Simulation summary

When Ti3NiC (Cmcm) is calculated with r2SCAN, the net magnetization is 0.0 μ_B/atom.
When Al3Si2P3 (R3m) is calculated with HSE06, the theoretical energy gap is 1.3 eV.
When GaAl3As4 (P-43m) is calculated with r2SCAN, the compression modulus is 75 GPa.
When InGeSe3 (P-31m) is calculated with derived from G₀W₀@HSE06, the band gap increase from HSE06 to G0W0 is 0.33 eV.
We ran r2SCAN on Sr3CoNbO7 (Aea2) and found that its compression modulus is 118 GPa.
When BaNi2(AsO4)2 (R-3) is calculated with r2SCANh, the r2SCANh band gap is 4.43 eV and the ΔEg (smallest vertical gap minus band gap, r²SCANh) is 0.00 eV.
We ran HSE06 on CdZnS2 (P-4m2) and found that its average volume per atom is 23 Å^3/atom.
When ThNiSi3 (Cmmm) is calculated with r2SCAN+DMFT at 600 K with a fixed double counting, the share of the density of states projected onto magnetic ions at the poorer gap edge in dynamical mean-field theory (0 if there is no gap or a wide band sets it) is 0.00 %.